DFT results

Task: estimate the r²SCAN result for monoclinic hafnium niobium silicide (HfNbSi2) in P2_1/c.
Answer: density 8.35 g/cm³, energy above competing phases 67 meV/atom, cohesive energy 6.27 eV/atom and states at Fermi level 0.34 per eV per atom

Task: estimate the r²SCAN result for monoclinic zirconium oxide (Zr5O3) in P2_1.
Answer: density 6.90 g/cm³, energy above competing phases 14 meV/atom, cohesive energy 6.82 eV/atom and states at Fermi level 0.22 per eV per atom

Q: What does r2SCAN+U give for orthorhombic nickel hafnium oxide (Ni2HfO5) in Pbam?
A: The density is 7.99 g/cm³ and the energy above competing phases is 82 meV/atom.

Task: estimate the r2SCAN+rVV10 result for PtHfTeSe6 in P21/m.
Answer: density 7.22 g/cm³, energy above competing phases 58 meV/atom and cohesive energy 4.12 eV/atom

Task: estimate the r2SCAN+rVV10 result for monoclinic bismuth indium selenide (Bi3InSe6) in P2_1/m.
Answer: density 6.91 g/cm³ and cohesive energy 3.12 eV/atom

Task: estimate the r²SCAN result for Y2MgO4 in P21/m.
Answer: density 5.04 g/cm³, energy above competing phases 152 meV/atom and cohesive energy 6.51 eV/atom

Q: What does r²SCAN give for ReMnGe2 in R3?
A: The density is 10.96 g/cm³, the energy above competing phases is 61 meV/atom, the cohesive energy is 4.65 eV/atom and the states at Fermi level is 0.42 per eV per atom.

Q: What does r2SCAN+rVV10 give for monoclinic AgZnBSe3 in Cc?
A: The density is 5.76 g/cm³, the energy above competing phases is 56 meV/atom and the cohesive energy is 3.54 eV/atom.

Q: What does r²SCAN give for monoclinic copper indium oxide (Cu5InO4) in P2_1/c?
A: The density is 6.56 g/cm³, the energy above competing phases is 68 meV/atom, the cohesive energy is 4.10 eV/atom and the states at Fermi level is 0.02 per eV per atom.

Q: What does r²SCAN give for tetragonal Ti-Cu-Ga compound Ti5Cu8Ga3 in P4/mmm?
A: The density is 7.26 g/cm³, the energy above competing phases is 55 meV/atom, the cohesive energy is 4.15 eV/atom and the states at Fermi level is 0.50 per eV per atom.

Q: What does r²SCAN give for cubic manganese nitride (MnN) in F-43m?
A: The density is 5.22 g/cm³, the cohesive energy is 4.45 eV/atom and the states at Fermi level is 0.695 per eV per atom.

Task: estimate the r²SCAN result for trigonal CaAl4As4S in P3m1.
Answer: density 3.47 g/cm³, energy above competing phases 12 meV/atom, cohesive energy 4.07 eV/atom and states at Fermi level 0.02 per eV per atom

Q: What does r²SCAN give for orthorhombic K-Cd-Sn compound K2CdSn in Cmcm?
A: The density is 3.39 g/cm³ and the energy above competing phases is -52 meV/atom.

Task: estimate the r²SCAN result for tetragonal Ca8La4Ni3Ti6N18 in I4/mmm.
Answer: density 4.61 g/cm³, energy above competing phases 18 meV/atom, cohesive energy 5.55 eV/atom and states at Fermi level 0.16 per eV per atom

Q: What does r²SCAN give for trigonal Ge3MoN4 in P-3m1?
A: The density is 6.06 g/cm³, the energy above competing phases is 22 meV/atom, the cohesive energy is 4.79 eV/atom and the states at Fermi level is 0.07 per eV per atom.

Q: What does r²SCAN give for tetragonal Cu3AsS4 in I-42m?
A: The density is 4.51 g/cm³, the energy above competing phases is 22 meV/atom and the cohesive energy is 3.58 eV/atom.
When Cu3AsS4 (I-42m) is measured, the density is 4.38 g/cm³ (luzonite).